Computed values

Formula & Space group & Case & Theory & Remark & Result \\
\hline
BiCuSe2 & R3m & - & AM05 & - & average DOS within approximately ±0.2 eV of the Fermi level 0.311 states/eV per atom; average Fermi velocity 3.281 10⁵ m/s \\
HfN2W & P-6m2 & +2% equibiaxial strain in (10-10), other strain components zero & PBE & - & average DOS within approximately ±0.2 eV of the Fermi level 0.144 states/eV per atom \\
rock-salt LaS & - & - & PBEsol & - & average DOS within approximately ±0.2 eV of the Fermi level 0.550 states/eV per atom; average Fermi velocity 7.186 10⁵ m/s \\
Pb3Si3Sn2 & R3m & - & SCAN & - & average DOS within approximately ±0.2 eV of the Fermi level 0.389 states/eV per atom \\
CuInTe2 & R3m & +1.6% biaxial strain in the (0001) plane & optB88-vdW & - & average DOS within approximately ±0.2 eV of the Fermi level 0.158 states/eV per atom; average Fermi velocity 3.591 10⁵ m/s; energy difference ΔE with respect to the unstrained lattice 4.014 meV/atom; average in-plane stress (tensile positive) 1.304 GPa \\
In2MgPb & P6_3/mmc & - & WC & doubtful: the k-mesh, or the interpolation on it, may be too coarse & average DOS within approximately ±0.2 eV of the Fermi level 0.405 states/eV per atom \\
delta-NTa & - & - & AM05 & - & average DOS within approximately ±0.2 eV of the Fermi level 0.409 states/eV per atom \\
BCo & Pnma & +2.4% strain along [010], no Poisson relaxation & PBE & doubtful & average DOS within approximately ±0.2 eV of the Fermi level 0.204 states/eV per atom \\
Sn2Ge3Si3 & Pm & - & LDA & doubtful & average DOS within approximately ±0.2 eV of the Fermi level 0.055 states/eV per atom \\
FeMnNi2 & Pmmm & - & PW91 & - & average DOS within approximately ±0.2 eV of the Fermi level 0.774 states/eV per atom; average Fermi velocity 3.436 10⁵ m/s; spin polarization around the Fermi energy -53.42 %; max. atomic spin moment m_s 3.469 μB \\
Ag3Ni3Sn2 & P-4m2 & - & r2SCAN & - & average DOS within approximately ±0.2 eV of the Fermi level 0.504 states/eV per atom \\
S2Se2SnZr & P2/m & - & PBE+D3(BJ) & - & average DOS within approximately ±0.2 eV of the Fermi level 0.195 states/eV per atom \\